First-principles data

At the DD-PBE0 on HSE06 geometries level, the chlorine–magnesium complex (Cl_C–Mg_Si) in 4H-SiC (P6₃mc) (4H polytype, charge 0, spin 1/2, on the hexagonal site of C and the quasi-cubic site of Si, about C1 symmetry, nucleus: Si with 3 C at 1.83 Å, 1 Cl at 2.47 Å and 3 Si at 2.61 to 2.64 Å, with the most spin) shows a net spin on the atom (in its Voronoi cell) of 0.311 electrons.
According to r2SCAN on HSE06 geometries, the yttrium–zirconium complex (Y_Hf–Zr_Hf) in monoclinic HfO₂ (P2₁/c) (charge +1, spin 1, about C1 symmetry, nucleus: Hf with 7 O at 2.08 to 2.15 Å, 2.15 Å from the atom with the most spin) has a net spin on the atom (in its Voronoi cell) of -0.028 electrons.